InLa7 (space group Fm-3m), +1.5% [110] uniaxial strain by HSE => volume per atom 35.4 Å^3/atom
AgAu2Sn2 (space group P3m1) by GGA-PBEsol => calculated E_gap 0.00 eV